Computed values

| Compound | Symmetry | Method | Remark | ω$_{max}$(Γ) [cm⁻¹] |
|---|---|---|---|---|
| ZrTa$_3$Si$_2$ | Fmm2 | PBEsol | without LO-TO splitting | 424 |
| RbZnLuBr$_6$ | P312 | PET-OMAD-S (machine-learned potential) | without LO-TO splitting | 171 |